Simulation summary

| compound | system | functional | remark | transition-state Bader charge q of the reacting nitrogen atom [e] | transition-state Bader charge q of the reacting silicon atom [e] | transition-state Bader charge q of the reacting fluorine atom [e] | transition-state Bader charge q of the reacting hydrogen atom [e] |
|---|---|---|---|---|---|---|---|
| β-Si3N4(0001) with 6.0 F and 6.0 NH per nm² | etch step (*N)2SiF2 + HF(g) → (*N)SiF3 + *NH (HF breaking the Si-N back bond; once the site has reacted with 1 HF; the site also has a dative bond to *NH2), 1.50 nm² cell | r2SCAN+rVV10 | charges from the smooth valence density | -2.16 | 3.17 | -0.78 | 0.58 |